Computed values

Crystal	Case	Functional	Remark	Zn 2p3/2 BE shift from the substrate signal [eV]	Initial-state contribution to the Zn 2p3/2 core-level shift relative to the substrate peak [eV]	Screening component of the substrate-referenced zinc 2p3/2 binding-energy shift [eV]
amorphous InGaZnO4 with 6.9 OH per nm²	surface Zn atom (bonded to 4 O; 1.5 Å below the adsorbate-free surface's top heavy atom) beside the adsorbed product of the step O-H* + O-Mg(C5H5)* → (O)2Mg* + CpH (earlier: MgCp2 binds at O-H and loses Cp as CpH), coverage 0.86 per nm²	r2SCAN ΔSCF on r2SCAN+rVV10 geometries	its lab check passed, but had no case like this; one small patch, and a learned potential made the glass; the surface is metastable, as it has a lower form; the product may have lower forms	0.10	-0.15	0.25